{"compound": "Ti3Ta2N4", "space_group": "P-3m1", "method": "r²SCAN", "computed band gap Eg [eV]": 0.0}
{"compound": "YHf3S6", "space_group": "C2/m", "method": "r2SCAN+rVV10", "width of the transparency window above the lowest plasmon [eV]": 0.00, "width of the energy window where the principal components of Re ε differ in sign [eV]": 0.79, "chroma": 17, "L*": 48, "colour coordinate a*": 12, "b* value": -12}
{"compound": "AgLiSe2(010)", "space_group": "#14", "method": "r2SCAN+rVV10", "surface energy per unit area [J m⁻²]": 0.4}
{"compound": "RhSn3", "space_group": "Cmce", "method": "r²SCAN", "resistivity ρ at 300 K [micro-ohm cm]": 30}
{"compound": "TaTiO4", "space_group": "#65", "method": "r²SCAN", "theoretical density [g/cm³]": 7.22, "formation energy with respect to competing phases [meV per atom]": 30, "atomization energy per atom [eV per atom]": 7.12, "Fermi-level density of states [per eV per atom]": 0.36}
{"compound": "La2Sn2O7", "space_group": "Fd-3m", "system": "(111) surface", "method": "r²SCAN", "remark": "may be polar", "surface energy per unit area [J m⁻²]": 1.5}
{"compound": "HgSb2S4", "space_group": "#12", "system": "carriers: electrons", "method": "HSE06 with spin-orbit coupling where it matters", "electron effective mass m* [m_e]": 0.41}
{"compound": "TaTi3HfN5", "space_group": "#8", "method": "isotropic Eliashberg theory in r2SCAN", "superconducting Tc within the isotropic approximation to Eliashberg theory [K]": 13.8}
{"compound": "TlCs2AsTe3(210)", "space_group": "#198", "method": "r2SCAN+rVV10", "remark": "perhaps lowered by a distortion", "surface energy per unit area [J m⁻²]": 0.3}
{"compound": "IrIn6O12", "space_group": "#148", "method": "r²SCAN", "remark": "without scattering by spins", "aa component of the lattice thermal conductivity tensor at 300 K (BTE with r2SCAN force constants) [W m⁻¹ K⁻¹]": 3.44, "κL along b at 300 K (r2SCAN, phonon BTE) [W m⁻¹ K⁻¹]": 3.44, "phonon thermal conductivity along the c axis at 300 K from r2SCAN Boltzmann transport calculations [W m⁻¹ K⁻¹]": 4.99, "lattice contribution to the thermal conductivity at 300 K (directional average, single isotope per element, r2SCAN + BTE) [W m⁻¹ K⁻¹]": 3.96, "phonon thermal conductivity κph in the direction where it is highest, from the Boltzmann equation with r2SCAN at 300 K [W m⁻¹ K⁻¹]": 4.99}
{"compound": "Pd2Ba3", "space_group": "#164", "method": "r²SCAN", "ratio of the two largest principal plasma energies (smaller/larger)": 0.94, "solar absorptance of a flat surface [%]": 57, "daylight transmittance at a film thickness of 10 nm [%]": 45, "−ε1/ε2 at 633 nm": 0.00, "reflectance at 633 nm [%]": 35, "difference in reflectivity between polarization directions at a wavelength of 633 nm [points]": 3}
{"compound": "HfSc2B6", "space_group": "#191", "method": "r²SCAN", "cell volume per atom [Å³ per atom]": 10}
{"compound": "TaSn3Nd3PbO14", "space_group": "#4", "method": "r²SCAN", "cell volume per atom [Å³ per atom]": 14}
{"compound": "SiC", "space_group": "P63/mmc", "system": "(0001) surface", "method": "r²SCAN", "E_vac − EF [eV]": 5.1, "lab value": "SiC (phase not stated): work function = 4.3 eV (single crystal, (0001) face)"}
{"compound": "LiAu (lithium auride)", "space_group": "#216", "method": "an independent-particle absorption spectrum (r2SCAN, shifted to G0W0's gap)", "remark": "by direct transitions alone, 0.75 eV above the indirect gap", "photon energy at which the absorption coefficient reaches 1 μm⁻¹ [eV]": 3.43}
{"compound": "BiGeSbO5", "space_group": "#9", "method": "r2SCAN+rVV10", "shear modulus G [GPa]": 35, "E [GPa]": 93}